| Formula | Space group | Case | Theory | Remark | Result |
|---|---|---|---|---|---|
| PtAs2 | Pa-3 | electrons | r2SCAN + spin-orbit coupling | The undoped crystal's own electrons and holes change the coefficient by 10 μV/K or more up to 10¹⁸ per cm³ at 600 K and up to 10¹⁹ at 900 K, and the second set's often at heavier doping and lower temperature too. Those values hang on the gap, and on giving electrons and holes the same relaxation time. r2SCAN usually makes a gap too narrow. HSE06 gives these bands a gap of 0.64 eV | Seebeck coefficient at 900 K (doping 1e+18 per cm³) -19 μV/K; Seebeck coefficient at 900 K (doping 1e+19 per cm³) -159 μV/K; Seebeck coefficient at 900 K (doping 1e+20 per cm³) -186 μV/K; Seebeck coefficient at 900 K (doping 1e+21 per cm³) -107 μV/K |
| RbYTe2 | P63/mmc | at 600 K | r2SCAN+rVV10 | - | lattice thermal conductivity 1.3 W/(m K); isotopically pure lattice thermal conductivity 1.3 W/(m K); lattice thermal conductivity in 100 nm grains 1.1 W/(m K); lattice thermal diffusivity 1.2 mm²/s; isochoric heat capacity 1.12 MJ/(m³ K); heat capacity weighted anharmonic linewidth percent of frequency 3.3 |
| orthorhombic MgInSb | No. 62 | - | r2SCAN+rVV10 | - | vibrational free energy (50 K) 20 meV/atom; vibrational free energy (100 K) 12 meV/atom; vibrational free energy (200 K) -17 meV/atom; vibrational free energy (298 K) -58 meV/atom; vibrational free energy (600 K) -228 meV/atom; vibrational free energy (1000 K) -513 meV/atom |
| monoclinic LaBiS3 | No. 11 | - | r2SCAN+rVV10 | without LO-TO splitting | top optical phonon 307 cm-1 |